DFT results

## orthorhombic francium potassium hydride (Fr2KH3) in No. 71
r2SCAN+rVV10 results
hole effective mass along [001]: 0.63 m_e
effective hole mass parallel to b: 0.86 m_e
hole effective mass along [100]: 1.4 m_e

## tetragonal niobium manganese phosphide (NbMn4P2) in No. 136
r2SCAN meta-GGA results
⟨V_Bader⟩(Nb): 14.2 Å³
⟨V_Bader⟩(Mn): 10.4 Å³
⟨V_Bader⟩(P): 15.7 Å³

## tetragonal Pd-Pt-Zn compound Pd4PtZn5 in No. 123
r2SCAN meta-GGA results
ωp: 7.13 eV
vF,rms: 11.6 ×10⁵ m/s
λ × ρ0: 11.8 ×10⁻¹⁶ Ω m²
smallest principal plasma frequency: 6.49 eV
largest principal value of ωp: 8.26 eV
resistivity × MFP along the best axis: 9.21 ×10⁻¹⁶ Ω m²

## orthorhombic La-In-Sn compound La3InSn6 in No. 65
r2SCAN meta-GGA results
reflectivity (450 nm): 57 %
reflectivity (550 nm): 57 %
reflectivity (633 nm): 60 %
reflectivity (650 nm): 60 %